Calculated properties

| Crystal | Case | Method | Minimum Cl-Ta-N angle [deg] | max. bond angle Cl-Ta-N [deg] | Minimum Cl-Ta-O angle [deg] | max. bond angle Cl-Ta-O [deg] | N–Ta–O angle [deg] |
|---|---|---|---|---|---|---|---|
| gaseous TaCl4(dmae) | name: tetrachloro(2-dimethylaminoethoxo)tantalum | ωB97X-D3(BJ) | 82 | 173 | 89 | 155 | 73 |